DFT results

NaGeSb (#160) / DFT (r2SCAN) (remark: doubtful: the gap is so narrow that the bands may be inverted) / harmonic mean of the directional hole effective masses: 0.282 m₀